Computed values

crystal	symmetry	functional	result
Al₂InP₂Sb	P3m1, no. 156	LDA	formation enthalpy -0.3 eV atom⁻¹
Ge₂SSeTe₂	C2, no. 5	HSE06	theoretical minimum direct band gap 1.221 eV